Task: estimate the harmonic transition-state theory on r2SCAN+rVV10//rev-vdW-DF2 result for the reaction Ru(hfac)2(CO)2* → Ru(CF3C(O)CC(CF3)O)(hfac)(CO)2* + H* on Ru(0001) precovered with 3.8 NH per nm² (1.59 nm² cell, hfac: hexafluoroacetylacetonate) (remark: the same calculation in rev-vdW-DF2 missed its lab check on clean surfaces' barriers; any barrier to entering the layer is left out; may be too fast, as any rise to the separated fragments isn't counted).
Answer: decadic logarithm of the reactive sticking coefficient at 300 °C in the absence of blocking by the layer 0.0

Task: estimate the harmonic transition-state theory on optB88-vdW//rev-vdW-DF2 result for the reaction Rh(acac)(cod)* → Rh(cyclo[CCH2CH2CHCHCH2CH2CH])(acac)* + H* on Rh(211) precovered with 7.9 O per nm² (1.78 nm² cell, acac: acetylacetonate, cod: 1,5-cyclooctadiene) (remark: the same calculation in rev-vdW-DF2 missed its lab check on clean surfaces' barriers; the surface itself rearranges; any barrier to entering the layer is left out; may be too fast, as any rise to the separated fragments isn't counted).
Answer: decadic logarithm of the reactive sticking coefficient at 300 °C in the absence of blocking by the layer 0.0

Task: estimate the harmonic transition-state theory on optB88-vdW//rev-vdW-DF2 result for the reaction Ir(CH2CHCHCH2)(Cp)* → Ir(cyclo[CCHCHCHCH])(CH2CHCHCH2)* + H* on Ir(111) precovered with 5.6 CO per nm² (1.61 nm² cell) (remark: the same calculation in rev-vdW-DF2 missed its lab check on clean surfaces' barriers; the barrier may be too low, as DFT didn't follow the whole path; any barrier to entering the layer is left out; may be too fast, as any rise to the separated fragments isn't counted).
Answer: decadic logarithm of the reactive sticking coefficient at 300 °C in the absence of blocking by the layer 0.0